{"formula": "NbCo2Al3", "sg": "P4/mmm", "case": "(110) surface, 6.0 Å film", "xc": "HSE", "remark": "doubtful: it includes the strain energy of another functional's geometry", "surface energy [J/m²]": 2.37}
{"formula": "orthorhombic Hg2 S3 Zn1", "sg": "#36", "xc": "GGA-PBEsol", "remark": "doubtful: the gap is so narrow that the bands may be inverted", "electron effective mass [m₀]": 0.04}